formula; case; theory; remark; result
clean Al(111); "surface Al atom (bonded to 7 Al, and to N of the adsorbate; level with the adsorbate-free surface's top heavy atom) beside the adsorbed product of the step N2H4 → NHNH2* + H* (N2H4 dissociates at a bond to H), adsorbate coverage of 0.91 per nm²"; PBEsol ΔSCF on r²SCAN+rVV10 geometries; "its lab check passed, but had no case like this; the product may have lower forms"; "BE(Al 2p3/2) relative to the Fermi edge with single-line experimental calibration 72.95 eV; Al 2p3/2 chemical shift referenced to the substrate's own Al 2p3/2 line 0.30 eV"
(0001)-oriented AlN with three-quarters of a monolayer of fluorine atoms, referenced to the topmost aluminum layer; "surface Al atom (bonded to 3 N, and to N of the adsorbate; 1.6 Å below the adsorbate-free surface's top heavy atom; one of 2 alike) beside intact adsorbed Hf(NMe2)4, adsorbate coverage of 1.00 per nm²"; HSE06 ΔSCF on r²SCAN+rVV10 geometries; "its lab check passed, but had no case like this; the slab has an unscreened polarization field; partly dissociated, with a bond stretched by over 18%; the slab's own field lowers the top's lines by roughly 0.55 eV against the substrate's; its calibration, in a metal, may not carry over; a bond of the surface opens"; EB(Al 2p3/2) (adsorbate-free surface E_vac = 0, calibrated to one experimental line) 80.13 eV
Al2O3(1-102) (α phase, hydroxylated, terminal OH: 4.1 nm⁻², bridging OH: 4.1 nm⁻²); "surface Al atom (bonded to 4 O, and to O of the adsorbate; 0.7 Å below the adsorbate-free surface's top heavy atom) beside intact adsorbed acetic acid, adsorbate coverage of 0.82 per nm²"; PBEsol ΔSCF on r²SCAN+rVV10 geometries; "its calibration, in a metal, may not carry over; a bond of the surface opens"; EB(Al 2p3/2) (adsorbate-free surface E_vac = 0, calibrated to one experimental line) 79.44 eV
bare monoclinic ZrO2(-111); Al atom (bonded to O and 2 C, and to O of the surface) of intact adsorbed AlMe2(OiPr), coverage 0.75 per nm²; HSE06 ΔSCF on r²SCAN+rVV10 geometries; "its lab check passed, but had no case like this; its calibration, in a metal, may not carry over"; EB(Al 2p3/2) (adsorbate-free surface E_vac = 0, calibrated to one experimental line) 78.26 eV
Si(100)-(2×1), with one OH and one H on each dimer, and every OH on the same side of the row; Al atom (bonded to 3 N, and to O of the surface) of intact adsorbed Al(NMe2)3, coverage 0.85 per nm²; PBEsol ΔSCF on r²SCAN+rVV10 geometries; "its lab check passed, but had no case like this; the surface is metastable, as it has a lower form; its calibration, in a metal, may not carry over; at best metastable, as a reacted form is lower"; EB(Al 2p3/2) (adsorbate-free surface E_vac = 0, calibrated to one experimental line) 77.34 eV